Computed values

Task: estimate the r²SCAN+U result for BaCrF5 in P212121 (at 300 K).
Answer: 50% thermal conductivity accumulation frequency 46 cm⁻¹ and 90% thermal conductivity accumulation frequency 174 cm⁻¹

Q: What does r²SCAN + SOC give for free holes in Pb2PdBr6 in P2_1/c (remark: The undoped crystal's own electrons and holes change the coefficient by 10 μV/K or more up to 10¹⁸ per cm³ at 900 K, and the second set's often at heavier doping and lower temperature too. Those values hang on the gap, and on giving electrons and holes the same relaxation time. r2SCAN usually makes a gap too narrow. HSE06 gives these bands a gap of 2.34 eV)?
A: The Seebeck coefficient (1e+18 cm⁻³ doping, 900 K) is 598 μV/K, the Seebeck coefficient (1e+19 cm⁻³ doping, 900 K) is 557 μV/K, the Seebeck coefficient (1e+20 cm⁻³ doping, 900 K) is 360 μV/K and the Seebeck coefficient (1e+21 cm⁻³ doping, 900 K) is 156 μV/K.